Si on N's site in Ba4TiN4 (P-1) (site 2i at 0.08 0.64 0.14) was studied in r2SCAN with HSE06 band edges, where its (0/-) thermodynamic transition level above the valence band edge equals 0.85 eV and its (0/-) thermodynamic transition level below the conduction band edge equals 0.82 eV.
The Si_Al defect in AgAlF6Zn (P-31c, No. 163) was studied in r2SCAN with HSE06 band edges, where its (+/-) thermodynamic transition level above the valence band edge equals 3.87 eV and its (+/-) thermodynamic transition level below the conduction band edge equals 0.78 eV.
Within DD-RSH-CAM, the Br_Se defect in BiSe3Si (R-3, No. 148) is found to have a (+/-) thermodynamic transition level above the valence band edge of 0.92 eV and a (+/-) thermodynamic transition level below the conduction band edge of 0.47 eV.
The S_Cl defect in BCl2KO3Zn2 (R32, No. 155) was studied in hybrid DFT (HSE06), where its (3+/2+) thermodynamic transition level above the valence band edge equals 0.09 eV, its (3+/2+) thermodynamic transition level below the conduction band edge equals 5.50 eV, its (2+/+) thermodynamic transition level above the valence band edge equals 0.45 eV, its (2+/+) thermodynamic transition level below the conduction band edge equals 5.14 eV, its (+/0) thermodynamic transition level above the valence band edge equals 1.58 eV and its (+/0) thermodynamic transition level below the conduction band edge equals 4.01 eV.
Within hybrid DFT (HSE06), the Cr_Zr defect in melt-quenched amorphous ZrO2 (avg. over sites) (remark: this method failed its lab check; a learned potential made the glass) is found to have a (0/-) thermodynamic transition level above the valence band edge of 1.83 eV, a (0/-) thermodynamic transition level below the conduction band edge of 3.38 eV, a (-/2-) thermodynamic transition level above the valence band edge of 3.82 eV and a (-/2-) thermodynamic transition level below the conduction band edge of 1.39 eV.
The Cl_O defect in O2Po (Fm-3m, No. 225) was studied in r2SCAN with HSE06 band edges (remark: further charges may be stable), where its (+/0) thermodynamic transition level above the valence band edge equals 2.58 eV.
Cr on Cu's site in Cu2S (P43212) was studied in DD-RSH-CAM, where its (+/0) thermodynamic transition level above the valence band edge equals 1.00 eV and its (+/0) thermodynamic transition level below the conduction band edge equals 0.77 eV.
The Cd_i defect in ordered Mg0.2Cd0.8S (I-4, No. 82) was studied in r2SCAN+rVV10 with HSE06 band edges (remark: further charges may be stable), where its (2+/+) thermodynamic transition level above the valence band edge equals 2.42 eV, its (2+/+) thermodynamic transition level below the conduction band edge equals 0.16 eV, its (+/0) thermodynamic transition level above the valence band edge equals 2.51 eV and its (+/0) thermodynamic transition level below the conduction band edge equals 0.08 eV.
Within DD-RSH-CAM, the Te_Sb defect in La3O3Sb (C2/m, No. 12) is found to have a (+/0) thermodynamic transition level above the valence band edge of 0.75 eV, a (+/0) thermodynamic transition level below the conduction band edge of 0.67 eV, a (0/-) thermodynamic transition level above the valence band edge of 0.94 eV and a (0/-) thermodynamic transition level below the conduction band edge of 0.48 eV.
Within r2SCAN with HSE06 band edges, W on Y's site in Y2WO6 (P212121) (site 4a at 0.02 0.1 0.47) is found to have a (3+/2+) thermodynamic transition level above the valence band edge of 3.39 eV, a (3+/2+) thermodynamic transition level below the conduction band edge of 1.60 eV, a (2+/+) thermodynamic transition level above the valence band edge of 3.72 eV, a (2+/+) thermodynamic transition level below the conduction band edge of 1.26 eV, a (+/0) thermodynamic transition level above the valence band edge of 4.05 eV and a (+/0) thermodynamic transition level below the conduction band edge of 0.94 eV.
F on O's site next to N on O's site in rhombohedral LaAlO3 (R-3c) was studied in PBE0 (remark: the host may rearrange around F_O–N_O(+3); the host may rearrange around F_O–N_O(+2)), where its (3+/2+) thermodynamic transition level above the valence band edge equals 1.52 eV.
Within r2SCAN with HSE06 band edges, the O_i defect in Bi2F2O9Rb2Se3 (Cm, No. 8) (remark: further charges may be stable) is found to have a (0/2-) thermodynamic transition level above the valence band edge of 1.47 eV and a (0/2-) thermodynamic transition level below the conduction band edge of 3.06 eV.
The Dy_i defect in DySe2Tl (R-3m, No. 166) was studied in hybrid DFT (HSE06) (remark: 4f levels left out), where its (3+/+) thermodynamic transition level above the valence band edge equals 0.55 eV, its (3+/+) thermodynamic transition level below the conduction band edge equals 1.15 eV, its (+/0) thermodynamic transition level above the valence band edge equals 1.15 eV and its (+/0) thermodynamic transition level below the conduction band edge equals 0.55 eV.
Within DD-RSH-CAM, Ag vacancy in Ag2SnTeS2 (Imm2) is found to have a (0/-) thermodynamic transition level above the valence band edge of 0.04 eV and a (0/-) thermodynamic transition level below the conduction band edge of 1.19 eV.
The V_Zn defect in BeO4Zn3 (Pmn2_1, No. 31) (site at 0 0.15 0, multiplicity 2, Wyckoff letter a) was studied in hybrid DFT (HSE06), where its (2+/0) thermodynamic transition level above the valence band edge equals 0.66 eV and its (2+/0) thermodynamic transition level below the conduction band edge equals 2.82 eV.
Within r2SCAN with HSE06 band edges, interstitial K in HfO2 (Pca21) (remark: further charges may be stable) is found to have a (+/0) thermodynamic transition level above the valence band edge of 4.57 eV and a (+/0) thermodynamic transition level below the conduction band edge of 1.51 eV.